1. L11 PtCu (space group R-3m): PBEsol formation energy per atom -0.16 eV per atom
2. RhNiAs (space group P4/nmm, tetragonal): PBE (remark: doubtful: it includes the strain energy of another functional's geometry) formation energy per atom -0.36 eV per atom
3. CaCO₃ (space group Pnma, orthorhombic): r²SCAN formation energy per atom -2.45 eV per atom [experimental value: formation enthalpy -289.54 kcal/mol (aragonite, 298 K)]
4. ZrSSe (space group P3m1, trigonal), 2D sheet, 1 layer thick: LDA (remark: doubtful: it includes the strain energy of another functional's geometry) formation energy per atom -1.46 eV per atom
5. Mg₂Hf₃O₈ (space group P6₃mc, hexagonal): r²SCAN formation energy per atom -3.53 eV per atom
6. ordered Mo₀.₅W₀.₅MnCo₂P₂ (space group Pm, monoclinic): PBEsol formation energy per atom -0.65 eV per atom
7. ZrTi₃S₅O₃ (space group Amm2, orthorhombic): MACE-MPA-0+D3(BJ) (machine-learned potential) formation energy per atom -1.95 eV per atom
8. ScAlIn2O6 (space group Cm): SCAN formation energy per atom -2.61 eV per atom
9. Ti₄NbN₅ (space group Immm, orthorhombic): LDA (remark: doubtful: it includes the strain energy of another functional's geometry) formation energy per atom -2.26 eV per atom
10. MgCdZnO₃ (space group P3m1, trigonal): SevenNet-0 (machine-learned potential) formation energy per atom -1.67 eV per atom
11. ordered In₀.₂Ga₀.₄Al₀.₄Sb (space group R3m, rhombohedral): PBE (remark: doubtful: it includes the strain energy of another functional's geometry) formation energy per atom -0.13 eV per atom
12. Ga₅AlN₆ (space group P31m, trigonal): PET-OMAD-S (machine-learned potential) formation energy per atom -0.76 eV per atom
13. InB2N3 (space group R-3c), sheet, 1 layer: PET-OMAD-S (machine-learned potential) (remark: doubtful: it includes the strain energy of another functional's geometry) formation energy per atom -0.59 eV per atom
14. β-ZrSi (space group Cmcm): WC (remark: doubtful: it includes the strain energy of another functional's geometry) formation energy per atom -1.00 eV per atom [experimental value: ZrSi (phase not stated): formation enthalpy -35.4 kcal/mol (298 K)]
15. rock salt AgCl (space group Fm-3m, cubic): PET-OMAD-S+D3(BJ) (machine-learned potential) formation energy per atom -0.43 eV per atom [experimental value: formation enthalpy -127.07 kJ/mol (cerargyrite, 298 K)]
16. ordered HfSSe₀.₅Te₀.₅ (space group Pm, monoclinic), 2D sheet, 1 layer thick: LDA (remark: doubtful: it includes the strain energy of another functional's geometry) formation energy per atom -1.32 eV per atom